rev-vdW-DF2 predicts that the surface reaction CCHCHCHCO_ads → CHCHCHC_ads + CO_ads over Ni(111) (remark: this method missed its lab check) has an E<sub>TS</sub> − E<sub>IS</sub>, with the adsorbed reactant as initial state of 0.47 eV.